First-principles data

Calculations on GaCo16Ca3O32 (No. 1) with r2SCAN+U yield a bulk elastic modulus of 110 GPa.

With r2SCAN+rVV10, we obtain for AgTmTe2 (No. 164) (remark: with most of the surface rearranged) an elongation of the crystal's equilibrium form of 1, a flatness of the minimum-surface-energy crystal shape of 1, a surface energy weighted by Wulff facet area fractions of 0.52 J/m2, a 5 nm particle formation energy of -0.929 eV per atom and an equilibrium crystal shape (ECS) sphericity Ψ of 0.91.

With r²SCAN, we obtain for a neutral zinc monovacancy in ZnAu3Ac2 (No. 69) a total magnetic moment difference (cell with one vacancy minus perfect cell) of 0.00 Bohr magnetons.

Calculations on TlTcZr2 (No. 225) with r²SCAN yield a net magnetic moment μ of 0.00 μ_B/atom.

With r²SCAN, we obtain for the (0001) facet of GaGeO2 (No. 166) a workfunction of 4.69 eV.

Calculations on the (100) facet of bcc Fe with r²SCAN yield a specific surface energy of 2.35 J/m2. Experiment gives Fe (α (bcc), Im-3m) a mean surface energy of 2.2 J/m².

Calculations on HfBa2S4 (No. 139) with r2SCANh yield an atomic volume of 27.6 A^3/atom.

With r²SCAN, we obtain for In2Ni2Sc (No. 164) a net magnetic moment μ of 0.00 μ_B/atom.